{"formula": "tetragonal Au4 Sn1", "sg": "I4/m", "xc": "PBEsol+D3", "computed VBM–CBM gap [eV]": 0.00}
{"formula": "rhombohedral Mg1 Mo1 O6 Sc2", "sg": "R3", "case": "antimony-for-magnesium substitution (SbMg), 1 out of 4", "xc": "HSE", "remark": "doubtful", "computed maximum bandgap in the neighbourhood of the Fermi energy [eV]": 1.439}
{"formula": "chalcopyrite ZnGeP2", "case": "indium-for-zinc substitution (InZn), 1 out of 10", "measured": "undoped ZnGeP2 (I-42d): band gap = 2.2 eV", "xc": "DFT-LDA", "computed maximum bandgap in the neighbourhood of the Fermi energy [eV]": 1.037, "computed ε(lowest unoccupied) − ε(highest occupied) [eV]": 0.000}
{"formula": "tetragonal As4 Cd2 Ge1 Sn1", "sg": "I-42m", "xc": "GGA-PBEsol", "density of states N(E) averaged over approximately EF ± 0.2 eV [states/eV per atom]": 0.110, "Hill shear modulus [GPa]": 23.44, "Young's modulus E in the Hill approximation [GPa]": 61.88, "elastic tensor component C11 [GPa]": 76.26, "elastic tensor component C12 [GPa]": 46.43, "elastic tensor component C13 [GPa]": 47.09}
{"formula": "tetragonal Co1 Ga4 Sc5", "sg": "P4/mmm", "case": "(110) slab, slab thickness = 6.8 Å", "xc": "HSE", "remark": "doubtful", "work function Φ [eV]": 4.00}
{"formula": "NpCo2Si2", "sg": "I4/mmm", "case": "Al substituting for Si, 1 in 10", "xc": "GGA-PBEsol", "remark": "not the ground state", "energy of substitution [eV]": 1.34}
{"formula": "monoclinic Ga1 In1 S2", "sg": "P2_1/m", "case": "(100) slab, slab thickness = 12.7 Å", "xc": "r²SCAN+D3(BJ)-ATM", "EA [eV]": 4.09}
{"formula": "trigonal O1 Zr2", "sg": "P-31m", "case": "neutral oxygen-site vacancy (VO) (site 1 of 2), Zr-rich case, periodic cell with 27 atoms", "xc": "r²SCAN+SOC", "formation energy [eV]": 0.07}
{"formula": "Co1 Cu1 S2", "case": "(11-20) film, slab thickness of about 12 Å, surface indexed in the ordered cell", "xc": "HSE", "computed VBM–CBM gap [eV]": 1.39}
{"formula": "rhombohedral Al5 P2 Sb3", "sg": "R3m", "case": "(11-20) slab, slab thickness = 6.2 Å", "xc": "HSE03", "E_vac − E_VBM [eV]": 5.38}
{"formula": "tetragonal BaO2", "sg": "I4/mmm", "xc": "DD-RSH-CAM", "computed maximum bandgap in the neighbourhood of the Fermi energy [eV]": 5.718, "computed ε(lowest unoccupied) − ε(highest occupied) [eV]": 5.718}
{"formula": "tetragonal Au5 In1", "sg": "P4/mmm", "xc": "PBEsol+D3(BJ)", "density of states N(E) averaged over approximately EF ± 0.4 eV [states/eV per atom]": 0.330}
{"formula": "hexagonal B1 Hf3 Ni2 Rh3", "sg": "P-62m", "case": "neutral hafnium-on-rhodium antisite (HfRh), 27 atoms/cell", "xc": "GGA-PBEsol", "density of states N(E) averaged over approximately EF ± 0.4 eV [states/eV per atom]": 0.467}
{"formula": "monoclinic Al3 Ga2 N4 P2 Sc1", "sg": "Cm", "xc": "r²SCAN", "me* [m0]": 0.20}
{"formula": "RbHS", "sg": "Cmcm", "case": "neutral S interstitial, 24-atom cell", "xc": "r²SCAN", "maximum host-atom displacement Δr_max [Å]": 1.632}
{"formula": "trigonal O6 Sn1 Ti2", "sg": "P-31m", "xc": "DFT-LDA", "remark": "doubtful: it includes the strain energy of another functional's geometry", "formation energy per atom [eV atom⁻¹]": -2.86}
{"formula": "hexagonal Nb1 Se2", "sg": "P6_3/mmc", "case": "rhenium-for-niobium substitution (ReNb) (site 1 of 2), 1 out of 12", "xc": "GFN1-xTB (tight binding)", "remark": "doubtful: it relaxed to a cell whose proportions differ from the given one's by over 8%", "density of states N(E) averaged over approximately EF ± 0.4 eV [states/eV per atom]": 0.958}
{"formula": "orthorhombic Cr1 Ir1", "sg": "Cmmm", "case": "(100) slab, slab thickness = 11.4 Å", "xc": "BEEF-vdW", "remark": "doubtful: it includes the strain energy of another functional's geometry", "γ_surf [J/m2]": 2.90}
{"formula": "rhombohedral Mg1 Te7 Zn6", "sg": "R3m", "case": "neutral tellurium-site vacancy (VTe) (site 3 of 7), 42 atoms/cell", "xc": "AM05", "computed maximum bandgap in the neighbourhood of the Fermi energy [eV]": 1.017, "computed ε(lowest unoccupied) − ε(highest occupied) [eV]": 1.017}
{"formula": "Ti2NiAu", "sg": "P4mm", "case": "Pd substituting for Ni, 1 in 8", "xc": "PET-OMat-S (machine-learned potential)", "energy of substitution [eV]": -0.33}
{"formula": "orthorhombic C3 Si2 Ta1", "sg": "Cmc2_1", "case": "(110) slab, slab thickness = 14.7 Å", "xc": "WC", "density of states N(E) averaged over approximately EF ± 0.2 eV [states/eV per atom]": 0.332}
{"formula": "monoclinic I5 K2 Li3", "sg": "C2/m", "case": "zinc-for-lithium substitution (ZnLi) (4-fold site), 1 out of 9", "xc": "HSE06+SOC", "computed maximum bandgap in the neighbourhood of the Fermi energy [eV]": 2.201, "computed ε(lowest unoccupied) − ε(highest occupied) [eV]": 1.105, "total spin magnetic moment of the cell [Bohr magnetons]": 0.994, "maximum site-projected spin moment [Bohr magnetons]": 0.321, "maximum on-site orbital magnetic moment (absolute value) [Bohr magnetons]": 0.005}
{"formula": "rhombohedral Ni3 Ru1 Si5 V3", "sg": "R3m", "case": "tantalum-for-vanadium substitution (Ta_{V}) (site 2 of 3), 1 out of 9", "xc": "GGA-PBEsol", "energy of substitution [eV]": -0.12}
{"formula": "orthorhombic La2 P1 Sb1 Y1", "sg": "Pmc2_1", "xc": "vdW-DF-cx", "density of states N(E) averaged over approximately EF ± 0.4 eV [states/eV per atom]": 0.834}